Sc-W-Cr compound ScWCr4 [F-43m] by DFT (r2SCAN) → cell parameter a 6.883 angstrom
SrScAgTe3 (strontium scandium silver telluride) [P21/m], (100) surface, 16.2 Å thick film by HISS+SOC → CBM depth below vacuum 4.35 eV
Fe2AlSi [P4/mmm], Co substituting for Fe, 1 in 16 by DFT (r2SCAN) → energy of substitution -0.85 eV
YZnSbO [P4/nmm] by hybrid DFT (HSE06) → calculated largest energy gap near the Fermi level 0.788 eV, calculated energy of the lowest unoccupied state relative to the highest occupied state 0.788 eV
Hg2Zn2OF6 [Fd-3m] by hybrid DFT (HSE06) → calculated largest energy gap near the Fermi level 2.568 eV, calculated energy of the lowest unoccupied state relative to the highest occupied state 2.568 eV
MnIn2HfO6 (manganese indium hafnium oxide) [R3] by PBEsol0 → calculated largest energy gap near the Fermi level 2.901 eV, calculated energy of the lowest unoccupied state relative to the highest occupied state 2.901 eV, largest single-site spin moment (m_max) 4.578 μ_B
Rh-Pd-Cu-In compound RhPdCuIn [F-43m], silver replacing rhodium, sublattice concentration 1/8 by DFT (r2SCAN) (remark: doubtful) → energy of substitution 0.77 eV
Pb6S5Te [P2/m] by DFT (r2SCAN) → heat of formation -0.64 eV/atom
V8AlGe2 (vanadium aluminum germanide) [C2/m] by DFT (r2SCAN) → Debye temperature from elastic wave velocities 502.5 K
Ba8Pd3P [R-3m], neutral P-on-Pd antisite, 24-atom cell by v2-sregTM → mean density of states in a window of roughly ±0.4 eV centred on EF 0.835 states/eV per atom
TlCO2H (001) [Pnna], 11.7 Å thick film by hybrid DFT (HSE06) → surface energy 0.19 J/m²
Ba-Ni compound BaNi3 [P63/mmc] by PET-OMat-S (machine-learned potential) → bulk modulus B 67 GPa